Calculated properties

| compound | system | theory | remark | result |
|---|---|---|---|---|
| gaseous NbCl4(NCO) | name: tetrachloro(isocyanato)niobium | G0W0@ωB97X-D3(BJ)//ωB97X-D3(BJ) | not checked against measurements | binding energy of occupied level 7, counted from the highest, with levels of like energy grouped 13.8 eV; binding energy of occupied level 8, counted from the highest, with levels of like energy grouped 14.2 eV; binding energy of occupied level 9, counted from the highest, with levels of like energy grouped 16.3 eV; binding energy of occupied level 10, counted from the highest, with levels of like energy grouped 17.2 eV; binding energy of occupied level 11, counted from the highest, with levels of like energy grouped 18.2 eV; binding energy of occupied level 12, counted from the highest, with levels of like energy grouped 25.0 eV |
| gaseous SnMe2Br | name: bromodimethyltin | G0W0@ωB97X-D3(BJ)//ωB97X-D3(BJ) | not checked against measurements | binding energy of occupied level 7, counted from the highest, with levels of like energy grouped 11.2 eV; binding energy of occupied level 8, counted from the highest, with levels of like energy grouped 11.3 eV; binding energy of occupied level 9, counted from the highest, with levels of like energy grouped 14.4 eV; binding energy of occupied level 10, counted from the highest, with levels of like energy grouped 14.6 eV; binding energy of occupied level 11, counted from the highest, with levels of like energy grouped 14.9 eV; binding energy of occupied level 12, counted from the highest, with levels of like energy grouped 15.5 eV |
| gaseous Ti(iPr)Cl3 | name: trichloro(isopropyl)titanium | G0W0@ωB97X-D3(BJ)//ωB97X-D3(BJ) | not checked against measurements | binding energy of occupied level 7, counted from the highest, with levels of like energy grouped 13.0 eV; binding energy of occupied level 8, counted from the highest, with levels of like energy grouped 13.4 eV; binding energy of occupied level 9, counted from the highest, with levels of like energy grouped 14.3 eV; binding energy of occupied level 10, counted from the highest, with levels of like energy grouped 14.8 eV; binding energy of occupied level 11, counted from the highest, with levels of like energy grouped 15.6 eV; binding energy of occupied level 12, counted from the highest, with levels of like energy grouped 16.1 eV |
| gaseous NiI(NH2) | name: amidoiodonickel | G0W0@ωB97X-D3(BJ)//ωB97X-D3(BJ) | not checked against measurements | binding energy of occupied level 7, counted from the highest, with levels of like energy grouped 10.6 eV; binding energy of occupied level 8, counted from the highest, with levels of like energy grouped 10.7 eV; binding energy of occupied level 9, counted from the highest, with levels of like energy grouped 11.0 eV; binding energy of occupied level 10, counted from the highest, with levels of like energy grouped 11.6 eV; binding energy of occupied level 11, counted from the highest, with levels of like energy grouped 11.9 eV; binding energy of occupied level 12, counted from the highest, with levels of like energy grouped 12.2 eV |
| gaseous AsH2I | name: iodoarsine | G0W0@ωB97X-D3(BJ)//ωB97X-D3(BJ) | not checked against measurements | binding energy of occupied level 7, counted from the highest, with levels of like energy grouped 22.1 eV |
| gaseous IrMeCl3 | name: trichloro(methyl)iridium | G0W0@ωB97X-D3(BJ)//ωB97X-D3(BJ) | not checked against measurements | binding energy of occupied level 7, counted from the highest, with levels of like energy grouped 12.3 eV; binding energy of occupied level 8, counted from the highest, with levels of like energy grouped 12.3 eV; binding energy of occupied level 9, counted from the highest, with levels of like energy grouped 12.9 eV; binding energy of occupied level 10, counted from the highest, with levels of like energy grouped 13.1 eV; binding energy of occupied level 11, counted from the highest, with levels of like energy grouped 13.3 eV; binding energy of occupied level 12, counted from the highest, with levels of like energy grouped 13.7 eV |
| gaseous Zr(NMe2)2(OH) | name: bis(dimethylamido)(hydroxo)zirconium | G0W0@ωB97X-D3(BJ)//ωB97X-D3(BJ) | not checked against measurements | binding energy of occupied level 7, counted from the highest, with levels of like energy grouped 11.4 eV; binding energy of occupied level 8, counted from the highest, with levels of like energy grouped 11.8 eV; binding energy of occupied level 9, counted from the highest, with levels of like energy grouped 12.8 eV; binding energy of occupied level 10, counted from the highest, with levels of like energy grouped 13.2 eV; binding energy of occupied level 11, counted from the highest, with levels of like energy grouped 13.7 eV; binding energy of occupied level 12, counted from the highest, with levels of like energy grouped 15.0 eV |
| gaseous Ir(OH)3 | name: trihydroxoiridium | G0W0@ωB97X-D3(BJ)//ωB97X-D3(BJ) | not checked against measurements | binding energy of occupied level 7, counted from the highest, with levels of like energy grouped 17.6 eV; binding energy of occupied level 8, counted from the highest, with levels of like energy grouped 31.2 eV |
| gaseous MoF5Cl | name: chloropentafluoromolybdenum | G0W0@ωB97X-D3(BJ)//ωB97X-D3(BJ) | not checked against measurements | binding energy of occupied level 7, counted from the highest, with levels of like energy grouped 18.1 eV; binding energy of occupied level 8, counted from the highest, with levels of like energy grouped 18.5 eV; binding energy of occupied level 9, counted from the highest, with levels of like energy grouped 18.8 eV; binding energy of occupied level 10, counted from the highest, with levels of like energy grouped 19.4 eV; binding energy of occupied level 11, counted from the highest, with levels of like energy grouped 26.2 eV; binding energy of occupied level 12, counted from the highest, with levels of like energy grouped 36.8 eV |
| gaseous AsH(OH) | name: hydrido(hydroxo)arsenic | G0W0@ωB97X-D3(BJ)//ωB97X-D3(BJ) | not checked against measurements | binding energy of occupied level 7, counted from the highest, with levels of like energy grouped 15.9 eV; binding energy of occupied level 8, counted from the highest, with levels of like energy grouped 16.3 eV; binding energy of occupied level 9, counted from the highest, with levels of like energy grouped 19.9 eV; binding energy of occupied level 10, counted from the highest, with levels of like energy grouped 20.5 eV; binding energy of occupied level 11, counted from the highest, with levels of like energy grouped 31.3 eV |
| gaseous TiCl3(hmds) | name: (bis(trimethylsilyl)amido)trichlorotitanium | G0W0@ωB97X-D3(BJ)//ωB97X-D3(BJ) | not checked against measurements | binding energy of occupied level 7, counted from the highest, with levels of like energy grouped 12.1 eV; binding energy of occupied level 8, counted from the highest, with levels of like energy grouped 12.4 eV; binding energy of occupied level 9, counted from the highest, with levels of like energy grouped 12.5 eV; binding energy of occupied level 10, counted from the highest, with levels of like energy grouped 12.6 eV; binding energy of occupied level 11, counted from the highest, with levels of like energy grouped 12.7 eV; binding energy of occupied level 12, counted from the highest, with levels of like energy grouped 13.2 eV |
| gaseous RhCp(py) | name: (cyclopentadienyl)(pyridine)rhodium | G0W0@ωB97X-D3(BJ)//ωB97X-D3(BJ) | not checked against measurements | binding energy of occupied level 7, counted from the highest, with levels of like energy grouped 9.8 eV; binding energy of occupied level 8, counted from the highest, with levels of like energy grouped 10.8 eV; binding energy of occupied level 9, counted from the highest, with levels of like energy grouped 12.3 eV; binding energy of occupied level 10, counted from the highest, with levels of like energy grouped 13.0 eV; binding energy of occupied level 11, counted from the highest, with levels of like energy grouped 13.2 eV; binding energy of occupied level 12, counted from the highest, with levels of like energy grouped 13.8 eV |